Computed values

Compound & Symmetry & System & Functional & Remark & Defect formation energy [eV] \\
\hline
rhombohedral Zr$_{6}$RuIn & R$\bar{3}$ & neutral In vacancy (VIn), 32-atom cell, from the pure elements & optB88-vdW & doubtful: it includes the strain energy of another functional's geometry & 3.17 \\